First-principles data

formula	symmetry	system	functional	remark	result
LiNbO3 (lithium metaniobate)	R3c	(01-12) cleavage, isostructural with LiNbO3, split between atomic planes initially 0.98 Å apart, exposing Li on one face and O on the opposite face	r2SCAN	may depend on the slab's thickness	ideal work of separation (rigid, fully separated) 2.694 J/m²
Pt2Si (diplatinum silicide)	I4/mmm	(101) cleavage, cut between atomic planes 1.64 Å apart, with Pt outermost on both sides	r2SCAN	-	rigid decohesion energy at an opening of 1.4 Å 2.521 J/m²; rigid decohesion energy at an opening of 1.9 Å 2.906 J/m²; rigid decohesion energy at an opening of 2.6 Å 3.146 J/m²; rigid decohesion energy at an opening of 3.6 Å 3.253 J/m²; ideal work of separation (rigid, fully separated) 3.286 J/m²
PbS (lead monosulfide)	Fm-3m	(100) cleavage, cleavage across an interplanar gap of 2.99 Å, exposing Pb and S atoms on each side	r2SCAN	-	rigid decohesion energy at an opening of 1.4 Å 0.489 J/m²; rigid decohesion energy at an opening of 1.9 Å 0.566 J/m²; rigid decohesion energy at an opening of 2.6 Å 0.605 J/m²; rigid decohesion energy at an opening of 3.6 Å 0.632 J/m²; ideal work of separation (rigid, fully separated) 0.641 J/m²
Si	Fd-3m	cleavage on the (110) plane, cut between atomic planes 1.92 Å apart	r2SCAN	-	rigid decohesion energy at an opening of 1.05 Å 2.147 J/m²; rigid decohesion energy at an opening of 1.4 Å 2.893 J/m²; rigid decohesion energy at an opening of 1.9 Å 3.520 J/m²; rigid decohesion energy at an opening of 2.6 Å 3.798 J/m²; rigid decohesion energy at an opening of 3.6 Å 3.878 J/m²; ideal work of separation (rigid, fully separated) 3.899 J/m²
Ru (elemental ruthenium)	P63/mmc	(0001) cleavage with B occupying interstitial sites on the fracture plane, B areal density 3.95 nm⁻², i.e. 1 per 4 in-plane primitive cells, uncharged cell, interlayer spacing 2.13 Å at the cut	r2SCAN	-	rigid decohesion energy at an opening of 2.2 Å 5.130 J/m²; ideal work of separation (rigid, fully separated) 5.540 J/m²
ZrN (zirconium(III) nitride)	Fm-3m	(100) cleavage, cleavage across an interplanar gap of 2.29 Å, exposing Zr and N atoms on each side	r2SCAN	-	rigid decohesion energy at an opening of 0.15 Å 0.164 J/m²; rigid decohesion energy at an opening of 0.3 Å 0.529 J/m²; rigid decohesion energy at an opening of 0.45 Å 0.964 J/m²; rigid decohesion energy at an opening of 0.6 Å 1.394 J/m²; rigid decohesion energy at an opening of 0.8 Å 1.904 J/m²; rigid decohesion energy at an opening of 1.05 Å 2.419 J/m²
SiC	P63mc	cleavage on the (0001) plane, 4H polytype, cut between atomic planes 1.89 Å apart, with Si outermost on one side and C on the other	r2SCAN	may depend on the slab's thickness	ideal work of separation (rigid, fully separated) 7.498 J/m²
Co (cobalt metal)	P63/mmc	(0001) cleavage with H occupying interstitial sites on the fracture plane, H areal density 4.78 nm⁻², i.e. 1 per 4 in-plane primitive cells, uncharged cell, interlayer spacing 1.98 Å at the cut	PBEsol	-	rigid decohesion energy at an opening of 2.2 Å 4.403 J/m²; ideal work of separation (rigid, fully separated) 4.681 J/m²
Cu (copper)	Fm-3m	decohesion at a (111) layer of nickel atoms substituting for copper, Ni areal density 4.52 nm⁻², i.e. 1 per 4 in-plane primitive cells, uncharged cell, interlayer spacing 2.06 Å at the cut	r2SCAN	-	rigid decohesion energy at an opening of 0.25 Å 0.307 J/m²; rigid decohesion energy at an opening of 0.45 Å 0.764 J/m²; rigid decohesion energy at an opening of 0.65 Å 1.239 J/m²; rigid decohesion energy at an opening of 0.9 Å 1.762 J/m²; rigid decohesion energy at an opening of 1.4 Å 2.496 J/m²; rigid decohesion energy at an opening of 2.2 Å 3.057 J/m²
TaN (tantalum(III) nitride)	P-6m2	(0001) cleavage, isostructural with WC, split between atomic planes initially 1.44 Å apart, exposing Ta on one face and N on the opposite face	r2SCAN	r2SCAN probably overstates the clean faces' magnetism	rigid decohesion energy at an opening of 1.05 Å 7.652 J/m²; rigid decohesion energy at an opening of 1.4 Å 9.338 J/m²; rigid decohesion energy at an opening of 1.9 Å 10.571 J/m²; rigid decohesion energy at an opening of 2.6 Å 11.302 J/m²; rigid decohesion energy at an opening of 3.6 Å 11.558 J/m²; ideal work of separation (rigid, fully separated) 11.664 J/m²
HfO2 (hafnium(IV) oxide)	P21/c	(001) cleavage, monoclinic baddeleyite phase, a < b < c, β = 100°, cleaved between atomic layers 0.21 Å apart, both surfaces O-terminated	r2SCAN	-	rigid decohesion energy at an opening of 1.05 Å 3.176 J/m²; rigid decohesion energy at an opening of 1.4 Å 3.891 J/m²; rigid decohesion energy at an opening of 1.9 Å 4.462 J/m²; rigid decohesion energy at an opening of 2.6 Å 4.798 J/m²; rigid decohesion energy at an opening of 3.6 Å 4.939 J/m²; ideal work of separation (rigid, fully separated) 4.975 J/m²
TiSi2 (titanium disilicide)	Fddd	(110) cleavage, C54-type structure, setting with b < a < c, cleavage between layers 0.72 Å apart, Si termination on both faces	r2SCAN	r2SCAN probably overstates the clean faces' magnetism	rigid decohesion energy at an opening of 0.15 Å 0.119 J/m²; rigid decohesion energy at an opening of 0.3 Å 0.412 J/m²; rigid decohesion energy at an opening of 0.45 Å 0.809 J/m²; rigid decohesion energy at an opening of 0.6 Å 1.257 J/m²; rigid decohesion energy at an opening of 0.68 Å 1.504 J/m²; rigid decohesion energy at an opening of 0.8 Å 1.873 J/m²
AlN (aluminium nitride)	P63mc	(10-10) cleavage with N occupying interstitial sites on the fracture plane, wurtzite, 1.62 N/nm² (1 per 4 primitive surface cells), charge-neutral cell, cleaved between atomic planes 1.79 Å apart, both surfaces terminated by Al and N	r2SCAN	-	rigid decohesion energy at an opening of 0.25 Å 0.583 J/m²; rigid decohesion energy at an opening of 0.45 Å 1.436 J/m²; rigid decohesion energy at an opening of 0.65 Å 2.316 J/m²; rigid decohesion energy at an opening of 0.9 Å 3.289 J/m²; rigid decohesion energy at an opening of 1.4 Å 4.637 J/m²; rigid decohesion energy at an opening of 2.2 Å 5.570 J/m²
BaF2	Fm-3m	cleavage on the (111) plane, fluorite-type structure, cut between atomic planes 1.79 Å apart, with F outermost on both sides	r2SCAN	-	rigid decohesion energy at an opening of 0.15 Å 0.035 J/m²; rigid decohesion energy at an opening of 0.3 Å 0.110 J/m²; rigid decohesion energy at an opening of 0.45 Å 0.200 J/m²; rigid decohesion energy at an opening of 0.6 Å 0.287 J/m²; rigid decohesion energy at an opening of 0.8 Å 0.391 J/m²; rigid decohesion energy at an opening of 1.05 Å 0.493 J/m²
NaCl	Fm-3m	cleavage on the (100) plane, cut between atomic planes 2.80 Å apart, with Na and Cl outermost on both sides	r2SCAN	-	rigid decohesion energy at an opening of 1.4 Å 0.336 J/m²; rigid decohesion energy at an opening of 1.9 Å 0.384 J/m²; rigid decohesion energy at an opening of 2.6 Å 0.413 J/m²; rigid decohesion energy at an opening of 3.6 Å 0.422 J/m²; ideal work of separation (rigid, fully separated) 0.428 J/m²
RuAl	Pm-3m	cleavage on the (110) plane, cut between atomic planes 2.11 Å apart, with Ru and Al outermost on both sides	r2SCAN	r2SCAN probably overstates the clean faces' magnetism	rigid decohesion energy at an opening of 0.15 Å 0.156 J/m²; rigid decohesion energy at an opening of 0.3 Å 0.533 J/m²; rigid decohesion energy at an opening of 0.45 Å 1.023 J/m²; rigid decohesion energy at an opening of 0.55 Å 1.374 J/m²; rigid decohesion energy at an opening of 0.6 Å 1.550 J/m²; rigid decohesion energy at an opening of 0.8 Å 2.212 J/m²
ZnO (zinc monoxide)	P63mc	(10-10) cleavage, wurtzite phase, interplanar distance 1.87 Å at the cut, each surface terminated by Zn and O	r2SCAN	-	rigid decohesion energy at an opening of 1.4 Å 2.324 J/m²; rigid decohesion energy at an opening of 1.9 Å 2.634 J/m²; rigid decohesion energy at an opening of 2.6 Å 2.821 J/m²; rigid decohesion energy at an opening of 3.6 Å 2.898 J/m²; ideal work of separation (rigid, fully separated) 2.918 J/m²
TiO2 (titanium(IV) oxide)	P42/mnm	(100) cleavage, rutile phase, oxygen termination on both faces, cut through a 0.50 Å interlayer gap	r2SCAN	-	rigid decohesion energy at an opening of 1.05 Å 2.262 J/m²; rigid decohesion energy at an opening of 1.4 Å 2.783 J/m²; rigid decohesion energy at an opening of 1.9 Å 3.188 J/m²; rigid decohesion energy at an opening of 2.6 Å 3.423 J/m²; rigid decohesion energy at an opening of 3.6 Å 3.521 J/m²; ideal work of separation (rigid, fully separated) 3.543 J/m²
Al2O3	R-3c	cleavage through a sheet of interstitial H in the (01-12) plane, corundum-type structure, 8.2 H per nm² or 2 per primitive cell of the plane, neutral cell, cut between atomic planes 1.35 Å apart, with O outermost on both sides	r2SCAN	-	rigid decohesion energy at an opening of 2.2 Å 3.653 J/m²; ideal work of separation (rigid, fully separated) 3.854 J/m²
Al (aluminium)	Fm-3m	decohesion at a (111) layer of rhodium atoms substituting for aluminum, Rh areal density 3.63 nm⁻², i.e. 1 per 4 in-plane primitive cells, uncharged cell, interlayer spacing 2.30 Å at the cut	r2SCAN	-	rigid decohesion energy at an opening of 0.25 Å 0.182 J/m²; rigid decohesion energy at an opening of 0.45 Å 0.473 J/m²; rigid decohesion energy at an opening of 0.49 Å 0.536 J/m²; rigid decohesion energy at an opening of 0.65 Å 0.781 J/m²; rigid decohesion energy at an opening of 0.9 Å 1.114 J/m²; rigid decohesion energy at an opening of 1.4 Å 1.552 J/m²
Fe (elemental iron)	Im-3m	(110) cleavage, cleaved between atomic layers spaced 1.97 Å apart	PBEsol	-	rigid decohesion energy at an opening of 1.4 Å 4.281 J/m²; rigid decohesion energy at an opening of 1.9 Å 5.069 J/m²; rigid decohesion energy at an opening of 2.6 Å 5.592 J/m²; rigid decohesion energy at an opening of 3.6 Å 5.829 J/m²; ideal work of separation (rigid, fully separated) 5.886 J/m²
GaN (gallium mononitride)	P63mc	(10-10) cleavage, wurtzite phase, interplanar distance 1.84 Å at the cut, each surface terminated by Ga and N	r2SCAN	-	rigid decohesion energy at an opening of 1.4 Å 3.795 J/m²; rigid decohesion energy at an opening of 1.9 Å 4.318 J/m²; rigid decohesion energy at an opening of 2.6 Å 4.616 J/m²; rigid decohesion energy at an opening of 3.6 Å 4.742 J/m²; ideal work of separation (rigid, fully separated) 4.783 J/m²
WSi2 (tungsten silicide)	I4/mmm	(100) cleavage, C11b, W–Si/W–Si cleavage, interplanar distance 1.61 Å at the cut	r2SCAN	-	rigid decohesion energy at an opening of 0.15 Å 0.174 J/m²; rigid decohesion energy at an opening of 0.3 Å 0.613 J/m²; rigid decohesion energy at an opening of 0.45 Å 1.207 J/m²; rigid decohesion energy at an opening of 0.6 Å 1.872 J/m²; rigid decohesion energy at an opening of 0.8 Å 2.750 J/m²; rigid decohesion energy at an opening of 1.05 Å 3.700 J/m²
GeTe (germanium(II) telluride)	R3m	(11-20) cleavage, polar rhombohedral structure, cut between atomic planes 2.09 Å apart, with Ge and Te outermost on both sides	r2SCAN	-	rigid decohesion energy at an opening of 1.4 Å 0.801 J/m²; rigid decohesion energy at an opening of 1.9 Å 0.952 J/m²; rigid decohesion energy at an opening of 2.6 Å 1.051 J/m²; rigid decohesion energy at an opening of 3.6 Å 1.093 J/m²; ideal work of separation (rigid, fully separated) 1.114 J/m²
Nb (columbium)	Im-3m	(100) cleavage, cleaved between atomic layers spaced 1.65 Å apart	r2SCAN	-	rigid decohesion energy at an opening of 0.15 Å 0.094 J/m²; rigid decohesion energy at an opening of 0.3 Å 0.345 J/m²; rigid decohesion energy at an opening of 0.45 Å 0.697 J/m²; rigid decohesion energy at an opening of 0.6 Å 1.104 J/m²; rigid decohesion energy at an opening of 0.8 Å 1.689 J/m²; rigid decohesion energy at an opening of 1.05 Å 2.403 J/m²
In (indium metal)	I4/mmm	(101) cleavage, body-centred tetragonal structure, cut between atomic planes 2.72 Å apart	r2SCAN	in r2SCAN the structure is unstable, or nearly so, even before it's strained	rigid decohesion energy at an opening of 1.05 Å 0.362 J/m²; rigid decohesion energy at an opening of 1.4 Å 0.468 J/m²; rigid decohesion energy at an opening of 1.9 Å 0.575 J/m²; rigid decohesion energy at an opening of 2.6 Å 0.659 J/m²; rigid decohesion energy at an opening of 3.6 Å 0.704 J/m²; ideal work of separation (rigid, fully separated) 0.719 J/m²
MoP (molybdenum monophosphide)	P-6m2	(0001) cleavage, isostructural with WC, split between atomic planes initially 1.59 Å apart, exposing P on one face and Mo on the opposite face	r2SCAN	-	rigid decohesion energy at an opening of 0.15 Å 0.215 J/m²; rigid decohesion energy at an opening of 0.3 Å 0.736 J/m²; rigid decohesion energy at an opening of 0.45 Å 1.421 J/m²; rigid decohesion energy at an opening of 0.52 Å 1.758 J/m²; rigid decohesion energy at an opening of 0.6 Å 2.143 J/m²; rigid decohesion energy at an opening of 0.8 Å 3.032 J/m²
MoSi2 (moly disilicide)	I4/mmm	(001) cleavage, C11b-type, Si/Si cleavage, interplanar distance 1.33 Å at the cut	r2SCAN	-	rigid decohesion energy at an opening of 0.15 Å 0.161 J/m²; rigid decohesion energy at an opening of 0.3 Å 0.542 J/m²; rigid decohesion energy at an opening of 0.45 Å 1.031 J/m²; rigid decohesion energy at an opening of 0.6 Å 1.560 J/m²; rigid decohesion energy at an opening of 0.8 Å 2.255 J/m²; rigid decohesion energy at an opening of 1.05 Å 3.039 J/m²
TiN (titanium(III) nitride)	Fm-3m	(311) cleavage, fracture surfaces ending in N and Ti layers respectively, originally 0.64 Å apart	r2SCAN	r2SCAN probably overstates the clean faces' magnetism	rigid decohesion energy at an opening of 1.05 Å 3.813 J/m²; rigid decohesion energy at an opening of 1.4 Å 4.819 J/m²; rigid decohesion energy at an opening of 1.9 Å 5.771 J/m²; rigid decohesion energy at an opening of 2.6 Å 6.404 J/m²; rigid decohesion energy at an opening of 3.6 Å 6.712 J/m²; ideal work of separation (rigid, fully separated) 6.846 J/m²
MgF2 (magnesium difluoride)	P42/mnm	(110) cleavage, rutile phase, fluorine termination on both faces, cut through a 0.69 Å interlayer gap	r2SCAN	-	rigid decohesion energy at an opening of 0.15 Å 0.092 J/m²; rigid decohesion energy at an opening of 0.3 Å 0.286 J/m²; rigid decohesion energy at an opening of 0.4 Å 0.433 J/m²; rigid decohesion energy at an opening of 0.45 Å 0.507 J/m²; rigid decohesion energy at an opening of 0.6 Å 0.723 J/m²; rigid decohesion energy at an opening of 0.8 Å 0.980 J/m²
Rh (elemental rhodium)	Fm-3m	decohesion at a (111) layer of germanium atoms substituting for rhodium, Ge areal density 4.0 nm⁻², i.e. 1 per 4 in-plane primitive cells, uncharged cell, interlayer spacing 2.19 Å at the cut	r2SCAN	-	ideal work of separation (rigid, fully separated) 4.087 J/m²
TiAl (titanium monoaluminide)	P4/mmm	(001) cleavage, L10, fracture between atomic planes spaced 2.03 Å apart, exposing Ti on one face and Al on the other	r2SCAN	r2SCAN probably overstates the clean faces' magnetism	rigid decohesion energy at an opening of 0.15 Å 0.078 J/m²; rigid decohesion energy at an opening of 0.3 Å 0.278 J/m²; rigid decohesion energy at an opening of 0.45 Å 0.512 J/m²; rigid decohesion energy at an opening of 0.6 Å 0.851 J/m²; rigid decohesion energy at an opening of 0.8 Å 1.346 J/m²; rigid decohesion energy at an opening of 1.05 Å 1.965 J/m²